Computed values

Within PBEsol, a nanosheet of WTaS2Te2 is found to have a mean nearest-neighbor separation of 2.521 Å, a thickness excluding van der Waals radii of 3.378 Å, a lattice parameter a of 3.407 Å, a unit cell dimension b of 5.917 Å and a mean distance between the tantalum site and the 6 closest atoms of 2.605 Å. Within PBE+D3(BJ), W3TaS7Se [P3m1, no. 156] (constrained to the W3VS7Se lattice) is found to have a mean nearest-neighbor separation of 2.424 Å and a mean distance between the tantalum site and the 6 closest atoms of 2.438 Å. the Pt-Ni-Fe compound PtNi2Fe3 [P3m1, no. 156] (constrained to the CoNi2Fe3 lattice) was studied in PBEsol (remark: doubtful: the cells may differ in a second way, such as a distortion that only some of them made, so their differences needn't come from the stated change), where its mean nearest-neighbor separation equals 2.344 Å and its mean distance between the platinum site and the 14 closest atoms equals 2.580 Å. Within r²SCAN, Sr2ZrTiO6 (strontium zirconium titanium oxide) [I4/m, no. 87] (uniaxial strain ∥ [110]: -2.25%, transverse dimensions constant) is found to have a mean nearest-neighbor separation of 2.090 Å, a shortest bond length from Ti to its first coordination sphere of 1.927 Å and a distance from Ti to its farthest first-shell neighbor of 1.973 Å. Within PBEsol, Si6CGe5 [P3m1, no. 156] (+3% equibiaxial strain in (0001), other strain components zero) is found to have a mean nearest-neighbor separation of 2.318 Å, a shortest bond length from Si to its first coordination sphere of 1.902 Å and a distance from Si to its farthest first-shell neighbor of 2.426 Å. A nanosheet of HfZrBi2Br2 (hafnium zirconium bismuth bromide) (both in-plane lattice constants changed by +1%) was studied in PBE, where its mean nearest-neighbor separation equals 2.852 Å, its thickness excluding van der Waals radii equals 4.249 Å, its shortest bond length from Br to its first coordination sphere equals 2.763 Å and its distance from Br to its farthest first-shell neighbor equals 2.766 Å. Within PBE, In2CN [R-3m, no. 166] (constrained to the Sc2CN lattice) is found to have a mean nearest-neighbor separation of 2.295 Å and a mean distance between the indium site and the 6 closest atoms of 2.300 Å. Within PBE, ZrTi3O8 (zirconium titanium oxide) [C222, no. 21] (+2.4% shear, axes [100] and [010]) (remark: doubtful: the cells may differ in a second way, such as a distortion that only some of them made, so their differences needn't come from the stated change) is found to have a mean nearest-neighbor separation of 1.937 Å.